Task: estimate the LAK on r2SCAN geometries result for an O atom (bonded to 3 Ga and 1 Zn; 3.33 Å from the defect) at an O vacancy (charge 0; the missing O was bonded to 1 In and 3 Zn; nearest metals In at 1.4 Å, Zn at 1.7 Å, Zn at 2.1 Å, Zn at 2.4 Å and Ga at 3.7 Å) in melt-quenched amorphous InGaZnO₄ (quench rate 270 K/ps) (remark: such values missed their lab check; a learned potential made the glass).
Answer: quadrupole coupling C_Q of ¹⁷O -2.92 MHz

Task: estimate the B3LYP-D4/C-PCM result for the third transition state in the aqueous cleavage of the Si-O bond of Si(OH)2-O in the ring Si(OH)2O(Si(OH)2O)3 (a cluster model of SiO2) by HF with H3O⁺ (3 further explicit waters, etchant at 1 mol/L, its parts already together, associative path; at this point: H transfer).
Answer: Si-O distance (bond to the leaving group) 1.847 Å and magnitude of the imaginary frequency 432 cm-1